Within transition-state theory on optB88-vdW//r2SCAN+rVV10, the reaction MoCl5 → MoCl4* + Cl* at a full inhibitor layer of 1,3-diisopropylimidazol-2-ylidene (bound by IiPr → C9H15N2* + ½ H2; 1.3 per nm²), less one molecule per cell, on W(110) (clean surface) (A = 1.48 nm², P = 10 Pa) (remark: not checked against measurements; from a constrained structure, not a true saddle; with estimated vibrations) is found to have a base-10 logarithm of the reverse rate coefficient in s⁻¹ at 400 °C of 11.2 and a log10 γ (γ = reaction probability per collision) at 400 °C of 0.0.
ditantalum nitride (space group P$\bar{3}$m1) (relaxed using the r2SCAN functional) was studied in r2SCAN + Boltzmann transport with a constant mean free path (remark: not checked against measurements), where its transverse ordinary magnetoresistance Δρ/ρ$_{0}$ (three-axis mean, B × mean free path = 100 T·nm) equals 1.5 %, its transverse ordinary magnetoresistance Δρ/ρ$_{0}$ (three-axis mean, B × mean free path = 1000 T·nm) equals 32 %, its longitudinal orbital MR ratio [ρ(B) − ρ(0)]/ρ(0) at Bℓ = 100 T nm, three-axis mean equals 0.66 % and its longitudinal orbital MR ratio [ρ(B) − ρ(0)]/ρ(0) at Bℓ = 1000 T nm, three-axis mean equals 15 %.
A N interstitial defect (N$_{i}$) in c-silicon (minimum-energy configuration at every charge state) was studied in HSE, where its lowest principal value of the elastic dipole tensor for q = +1, E$_{F}$ = E$_{VBM}$ (positive = expansive) equals -8.4 eV, its elastic dipole tensor, middle principal component, q = +1, E$_{F}$ at VBM, positive if the defect expands the lattice equals 6.0 eV and its elastic dipole tensor, max. principal value (q = +1, E$_{F}$ at VBM, > 0 for expansion) equals 13.5 eV.
Within rev-vdW-DF2, Hf adatom on freestanding monolayer 1T-PtSe$_{2}$ (remark: the same atoms are lower as another defect; not checked against measurements) is found to have a binding energy of the free neutral atom to the sheet (positive if bound) of 6.53 eV.